First-principles data

Calculations on Sc2Zr3Ni2 (C2/m) with DFT (r2SCAN) yield an E_form of -0.26 eV atom⁻¹.